Simulation summary

tetragonal In2B3N5 (space group I-4m2, #119), at 8 gigapascals
functional: r2SCAN meta-GGA
remark: doubtful
hole mass (harmonic mean over directions): 0.526 m_e

monoclinic TiZrN2 (space group C2/m, #12)
functional: HSE06 hybrid DFT
calculated band gap: 0.0 eV

Nb4W2Mo3 (space group P-3m1), -0.5% biaxial strain in the (0001) plane
functional: r2SCAN meta-GGA
energy relative to the unstrained cell: 0.890 meV/atom
mean in-plane stress, positive in tension: -1.532 GPa

tetragonal CaSnO3 (calcium tin oxide) (space group P4/mbm, #127)
functional: DFT (PBEsol)
formation energy: -2.3 eV/atom

LaBiS (space group P4/nmm), -2.4% biaxial strain in the (001) plane, other dimensions held
functional: LAK
remark: doubtful: the k-mesh, or the interpolation on it, may be too coarse
density of states within about 0.2 eV of the Fermi level: 0.079 states/eV per atom

ZrScTi2V2Ru2 (space group P-4m2)
functional: r2SCAN+D3(BJ)
formation energy: -0.4 eV/atom

Ca4MgIn3 (space group R-3m)
functional: DFT (PBEsol)
volume: 28 Å³/atom

Cr2GaC MAX phase (space group P63/mmc)
functional: DFT-LDA
density of states within about 0.2 eV of the Fermi level: 0.851 states/eV per atom